First-principles data

hexagonal lanthanum(III) oxide (P$\bar{3}$m1), aluminum atom occupying a lanthanum lattice site complexed with a zirconium atom occupying a lanthanum lattice site, charge -1, C1 symmetry; RPBE at r²SCAN's lattice; ⟨d(Al–O)⟩ over 4 O neighbors of the defect Al 1.806 angstrom
tetragonal SnO (tin(II) oxide) (P4/nmm), litharge structure, in tension along [001], other stresses relaxed; r²SCAN+rVV10; transverse strain perpendicular to the loading direction and to [100] at 1% tensile strain -0.1 %; transverse strain perpendicular to the loading direction and to [100] at 2.5% tensile strain -0.2 %; transverse strain perpendicular to the loading direction and to [100] at 5% tensile strain -0.3 %; transverse strain perpendicular to the loading direction and to [100] at 5.6% tensile strain -0.3 %; transverse strain perpendicular to the loading direction and to [100] at 6.2% tensile strain -0.4 %; transverse strain perpendicular to the loading direction and to [100] at 7.5% tensile strain -0.4 %
dehydrated a-SiO$_2$ surface carrying free OH groups (1.4 per nm²) alongside strained, exposed Si atoms, F atom (in C4F6; bonded to C; F-C 1.31 Å; one of 2 alike) of reacted hexafluorobutadiene (inserted into a surface Si-O bond), coverage 0.69 per nm²; r²SCAN ΔSCF on r²SCAN+rVV10 geometries (remark: not checked against measurements; one small patch, and a learned potential made the glass; the surface is metastable, as it has a lower form; other products may be lower); ΔE$_B$(F 1s) relative to gas-phase C$_4$F$_6$, F bonded to C at 1.31 Å -0.59 eV; initial-state part of the F 1s shift (relative to F bonded to C in gaseous C4F6, F-C 1.31 Å) -0.08 eV; final-state (screening) part of the F 1s shift (relative to F bonded to C in gaseous C4F6, F-C 1.31 Å) -0.51 eV
the gas-phase reaction AlH3(py) → AlH3 + pyridine, py: pyridine; ωB97M-V//PBE0-D3(BJ) (remark: this method missed its lab check); Gibbs free energy change of the reaction at 500 K and 1 bar 55 kJ/mol; Gibbs free energy change of the reaction at 700 K and 1 bar 27 kJ/mol
HfSiO4 (I41/amd), Co on Hf's site, charge -1, spin 2, about C2v symmetry, nucleus: Si with 4 O at 1.61 to 1.62 Å, 2.79 Å from the atom with the most spin; DFT-HSE06 (remark: the isotropic part lacks core polarization); smallest-magnitude principal value of the ²⁹Si hyperfine tensor 1.76 MHz; ²⁹Si A-tensor principal component of second-largest magnitude 3.06 MHz; ²⁹Si HF tensor principal value A$_{ii}$ (largest in magnitude) 3.87 MHz
monoclinic ZrO2 (P21/c), Ga on Zr's site next to a vacancy of O, charge -2, spin 1/2, on the O site with 3 Zr at a mean 2.09 Å, about C1 symmetry, nucleus: O with 3 Zr at 2.04 to 2.18 Å, 3.82 Å from the atom with the most spin; DD-PBE0 on HSE06 geometries; ¹⁷O hyperfine coupling (A$_{xx}$ + A$_{yy}$ + A$_{zz}$)/3 -6.16 MHz; axial component of the ¹⁷O hyperfine tensor, (A∥ − A$_{iso}$)/2 -0.77 MHz; ¹⁷O nuclear quadrupole coupling e²Qq/h 0.97 MHz; net unpaired spin inside the atomic Voronoi polyhedron 0.015 electrons
an O vacancy with added N near the interface of amorphous SiO2 on amorphous InGaZnO4, 2.2 Å into the amorphous InGaZnO4 from interface 2; DFT-r2SCAN (remark: one site in one model; the defect moves or rebonds away from this site; an unsure charge correction; a lower structure may be missing; not checked against measurements); N binding energy with E$_F$ at the conduction band edge of a-InGaZnO$_4$ (free-atom reference, positive = bound) 4.24 eV
SiH$_2$I$_2$* → SiHI$_2$* + H* on Ru/Si-terminated CsCl-type RuSi(110) with 5.1 I/nm² preadsorbed, 0.97 nm² cell; rev-vdW-DF2; transition-state Si–H bond length for the bond being broken 3.43 angstrom; magnitude of the TS imaginary frequency with the slab atoms held fixed 459 cm-1; q$_{ads}$(TS), net Bader charge -0.39 e; E$_{ZPE}$(TS) − E$_{ZPE}$(IS) -0.08 eV
Si–Si scission by aqueous HF/H$_3$O⁺ in SiH$_2$(OH)-SiH$_3$ (Si cluster model), 3 further explicit waters, etchant at 1 mol/L, its parts already together, an alternative to the lowest path found, associative path; DLPNO-CCSD(T)/CBS//B3LYP-D4 plus ωB97M-V/SMD solvation (remark: this method missed its lab check); free energy of activation ΔG$_{act}$ (25 °C, max. rise from reactants or any prior minimum) 116.8 kJ/mol
H interstitial near where Al$_2$O$_3$ meets the (0001) face of Al$_{0.25}$Ga$_{0.75}$N, 2.4 Å into the Al0.25Ga0.75N from interface 2, the N face, (000-1), of Al0.25Ga0.75N against Al2O3, bonded to 1 N at charge +1, bonded to 2 Al + 1 Ga at charge -1; DFT-HSE06 (remark: one site in one model); total spin magnetisation in charge state -1 0.00 μ_B; nearest-neighbour distance of the H atom (H–Al), q = -1 1.758 angstrom; intrinsic atomic orbital (IAO) partial charge of H in charge state -1 -0.28 e
amorphous InGaZnO_x (In/Ga/Zn molar ratio 2/1/3), O atom (bonded to 2 Ga and 1 Zn; 2.60 Å from the defect) at an O vacancy holding two H (charge 0; as two H on metals; the missing O was bonded to 2 In and 2 Zn; nearest metals In at 2.2 Å, In at 2.2 Å, Zn at 2.4 Å, Zn at 3.1 Å and Zn at 3.1 Å); DFT-r2SCAN (remark: not checked against measurements; a learned potential made the glass; with the core hole its sign may differ); initial-state contribution to the O 1s binding energy shift from the average over O atoms in the defect-free film 0.09 eV; O 1s binding energy shift in the initial-state approximation, relative to the same atom without the defect -0.09 eV
NO on Ru(0001) + 3.1 Me-amd/nm² precoverage, 1.59 nm² cell, Me-amd: N,N'-dimethylacetamidinate; rev-vdW-DF2 (remark: this method missed its lab check on clean surfaces; the layer rearranges into a higher form than its reference, and a lower one may exist; the clean surface's cell may differ in width); change in adsorption energy relative to the clean surface (positive = weaker binding) -0.22 eV
alpha-aluminium oxide (R$\bar{3}$c), hafnium atom occupying an aluminum lattice site complexed with a zirconium atom occupying an aluminum lattice site, charge +1, spin 1/2, about C3 symmetry, nucleus: Zr with 6 O at 2.02 to 2.18 Å, part of the defect and with the most spin; r²SCAN on HSE06 geometries (remark: hardly checked against measurements for such a metal; much of the isotropic part may be the PAW potential's error; the isotropic part is numerically unsure by about 3 MHz; the orbital term is left out, and may be large; the isotropic part lacks core polarization; in a test radical the isotropic part was over 25% off the all-electron value); isotropic ⁹¹Zr HFCC 16.6 MHz
cubic yttrium(III) oxide, antimony atom occupying an yttrium lattice site, on the Y site with 6 O neighbours at a mean 2.28 Å, net spin 0 μB at charge 0 and 1 μB at charge -1, in a metastable form at charge 0; DFT-r2SCAN (remark: one charge is never the lowest (negative U); one vibration describes it poorly; the host also self-traps holes; such barriers missed their lab check, and real ones can be far lower); classical barrier for hole capture at charge state -1 (configuration-coordinate diagram) 1.47 eV
bare Cu(100), C atom (bonded to 3 H and C; one of 2 alike) of intact adsorbed iPrOH, coverage 0.99 per nm²; r²SCAN ΔSCF on r²SCAN+rVV10 geometries (remark: not checked against measurements; the hole is probably overscreened in this small cell); core-level C 1s binding-energy shift (relative to C bonded to 3 H and C in gaseous iPrOH, a mean over 2 such atoms, after adding the adsorbate-free surface's work function) -0.40 eV; final-state (screening) part of the C 1s shift (relative to C bonded to 3 H and C in gaseous iPrOH, a mean over 2 such atoms, after adding the adsorbate-free surface's work function) -1.74 eV
2×2 In adatom structure of clean InN(0001), reaction GeH4(g) → GeH3* + H* (dissociative adsorption; GeH3 goes to the In rest atom and H to the In adatom) at an adatom and the nearest rest atom (bare In and bare In), 1.30 nm² cell; RPBE//r²SCAN+rVV10 (remark: not checked against measurements; its electronic state is in doubt; the path was followed in a higher electronic state); ΔE$_{rxn}$ from the separated reactants to the product -0.62 eV
aqueous-phase oxidation of the Si-H bond of an edge SiH-H unit of a Si₁₀ cage cut from crystalline silicon and terminated with H, as on Si(100), by HF-containing H$_2$O$_2$, 3 further explicit waters, etchant at 1 mol/L, its parts already together, one-step oxidation; LC-ωPBE-D3(BJ)/SMD//B3LYP-D4 (remark: this method missed its lab check); free energy of activation ΔG$_{act}$ (25 °C, max. rise from reactants or any prior minimum) 157.1 kJ/mol; log10 of the reaction rate per bond in 1/s from the Eyring equation at 25 °C with the preassociated etchant complex at 1 M -14.7
protonolysis reaction SiH$_3$N(CH$_3$)$_2$(g) + CH$_3$C(O)OH(g) → SiH$_3$OC(CH$_3$)(O)(g) + HN(CH$_3$)$_2$(g); CCSD(T)//ωB97X-D3(BJ) (remark: the same calculation in ωB97M-V missed its lab check on activation energies); enthalpy of activation at 298 K (singlet pathway, from separated reactants) -24.3 kJ/mol
transition state for acid hydrolysis of the Ge-Si bond of GeH(SiH$_3$)(OH)-SiH$_3$ (a SiGe cluster model) by H$_3$O⁺ in water, 3 further explicit waters, etchant at 1 mol/L, direct path with no adduct; at this point: Ge-O forms, Ge-Si breaks and H transfer; B3LYP-D4/C-PCM (remark: a structure keeps a stray imaginary mode); Ge-Si bond distance (bond to the leaving group) 3.420 angstrom; absolute value of the imaginary frequency 344 cm-1; Ge-O distance (forming bond) 1.885 angstrom; ∠(forming bond, bond to LG) 161 degrees
Al(CH$_3$)$_3$* → Al(CH$_3$)$_2$* + CH$_3$* on the (110) face of CoAl, Al/Co-terminated, with 6.6 Cl nm⁻² preadsorbed, 0.91 nm² cell; optB88-vdW//rev-vdW-DF2 (remark: the same calculation in rev-vdW-DF2 missed its lab check on clean surfaces' barriers; the saddle has no imaginary mode on a rigid slab; the layer rearranges into a higher form than its reference, and a lower one may exist; DFT didn't follow the whole path); activation energy (E$_a$) relative to the adsorbed reactant state 0.44 eV; reverse activation energy relative to the separately adsorbed products 0.95 eV
a-Ta$_2$O$_5$ with OH coverage of 4.7 nm⁻², O atom (in C3H7AlO; bonded to C and Al) of the adsorbed product of the step O-H* + O-AlMe(OiPr)* → (O)2Al(OiPr)* + CH4 (earlier: AlMe2(OiPr) monomer binds at O-H and loses Me as CH4), coverage 0.79 per nm²; r²SCAN ΔSCF on r²SCAN+rVV10 geometries (remark: not checked against measurements; one small patch, and a learned potential made the glass; the surface is metastable, as it has a lower form; the product may have lower forms); O 1s core-level shift (CLS) referenced to the O with bonded neighbors C and Al in the free Me2Al(OiPr) molecule -0.70 eV; initial-state part of the O 1s shift (relative to O bonded to C and Al in gaseous AlMe2(OiPr)) 0.10 eV; final-state (screening) part of the O 1s shift (relative to O bonded to C and Al in gaseous AlMe2(OiPr)) -0.80 eV
the product complex of the gas-phase ligand exchange WH2F4 + BH3 → WH3F3 + BH2F, singlet; ωB97X-D3(BJ); W-F bond length (bond that breaks during the reaction) 2.15 angstrom; Mayer bond order (MBO) of the W–F bond cleaved during the reaction 0.32; B-H bond length (bond that breaks during the reaction) 4.01 angstrom; Mayer bond order (MBO) of the B–H bond cleaved during the reaction 0.00; r_W–H (bond formed during the reaction) 1.68 angstrom; bond order (Mayer) of the W–H bond formed on going from reactants to products 0.93
amorphous InGaZnO_x (In/Ga/Zn molar ratio 4/2/3), In atom (neighbours O at 2.11, 2.12, 2.13, 2.18, 2.19 and 2.36 Å; nearest metal Zn at 3.12 Å; 7.28 Å from the defect) at an O vacancy holding one H (charge 0; as H on metal; the missing O was bonded to 1 In, 1 Ga and 1 Zn; nearest metals Ga at 2.1 Å, Zn at 2.2 Å, In at 2.5 Å, Zn at 3.0 Å and Zn at 3.5 Å); DFT-r2SCAN (remark: a learned potential made the glass; it may ionize in a larger cell; this form is never the stable one in HSE06); s-like net spin within the atom's PAW radius 0.002 electrons; p spin population ρ$_p$ inside the atom's PAW sphere 0.001 electrons; spin-up minus spin-down d occupation in the atom's PAW sphere 0.000 electrons
CoFe (Pm-3m), in shear on (112) along [-1-11], other stresses relaxed; DFT-PBEsol; bond length d of the most stretched Co–Co pair at a shear strain of 17.5% 3.111 angstrom; bond length d of the most stretched Co–Co pair at a shear strain of 19.2% 3.144 angstrom; bond length d of the most stretched Co–Co pair at a shear strain of 21% 3.176 angstrom